First-principles data

otherwise uncovered (110) surface of AlAs, reaction C2H5* + H* → C2H6(g) (recombinative desorption) at two top atoms that face each other across a trough (Al-C2H5 and As-H), lateral cell area of 1.36 nm²
functional: r²SCAN+rVV10
transition-state interatomic distance of the C–H bond made in the reaction: 1.53 angstrom
R(Al-C) in the transition-state geometry, bond broken: 2.11 angstrom
R(As-H) in the transition-state geometry, bond broken: 1.81 angstrom
lower bound on the imaginary vibrational wavenumber of the transition state: 1154 cm-1